Simulation summary

At the detailed balance with unit sticking on rev-vdW-DF2 level, cod adsorbed on Al/Cu-terminated η2-CuAl(001) (axes b < c < a) (cod: 1,5-cyclooctadiene) (remark: this method missed its lab check on binding energies) shows a log10 k$_{des}$ (s⁻¹) at 200 °C of 3.5, a log10 k$_{des}$ (s⁻¹) at 300 °C of 6.0 and a log10 k$_{des}$ (s⁻¹) at 400 °C of 7.8. At the detailed balance with unit sticking on rev-vdW-DF2 level, Al(CH$_3$)I$_2$ adsorbed on Al/Cu-terminated θ-CuAl$_2$(101) (remark: this method missed its lab check on binding energies; some starts fell apart, so it may be short-lived) shows a log10 k$_{des}$ (s⁻¹) at 200 °C of 0.2, a log10 k$_{des}$ (s⁻¹) at 300 °C of 3.1 and a log10 k$_{des}$ (s⁻¹) at 400 °C of 5.2. According to detailed balance with unit sticking on RPBE//rev-vdW-DF2, adsorbed RhCl(PF3)2 on Rh(100) (remark: the same calculation in rev-vdW-DF2 missed its lab check on binding energies; a bond is so stretched that an adsorbate may be little more than its pieces; some starts fell apart, so it may be short-lived) has a log10 k$_{des}$ (s⁻¹) at 200 °C of -4.3, a log10 k$_{des}$ (s⁻¹) at 300 °C of -0.6 and a log10 k$_{des}$ (s⁻¹) at 400 °C of 2.0. At the detailed balance with unit sticking on r²SCAN+rVV10//rev-vdW-DF2 level, AlH2(Me-amd) adsorbed on Al-terminated RuAl(100) (Me-amd: N,N'-dimethylacetamidinate) (remark: the same calculation in rev-vdW-DF2 missed its lab check on binding energies) shows a log10 k$_{des}$ (s⁻¹) at 400 °C of -0.1.